Q: What does r2SCAN + spin-orbit coupling give for barium trisulfide (P21212) (remark: The undoped crystal's own electrons and holes change the coefficient by 10 μV/K or more up to 10¹⁸ per cm³ at 900 K, and the second set's often at heavier doping and lower temperature too. Those values hang on the gap, and on giving electrons and holes the same relaxation time. r2SCAN usually makes a gap too narrow. HSE06 gives these bands a gap of 1.98 eV)?
A: The undoped Seebeck coefficient (a, 900 K) is -177 μV/K, the undoped Seebeck coefficient (b, 900 K) is -625 μV/K and the undoped Seebeck coefficient (c, 900 K) is -530 μV/K.